Calculated properties

HSE06 run on orthorhombic ZnCd2Mg2S5 [Imm2, orthorhombic], As replacing S (site 5 of 5), 1 in every 15 substituted finished: calculated widest gap near the Fermi level = 1.292 eV, calculated gap between filled and empty levels = 1.018 eV, net spin moment of the cell = 1 μB, largest spin moment on one atom = 0.389 μB